Compound & Symmetry & Case & Functional & Electron affinity [eV] \\
\hline
GeTe₂ (001) surface & C2/c & film 20.1 angstroms in thickness & r2SCAN+D3(BJ)-ATM+SOC & 5.0 \\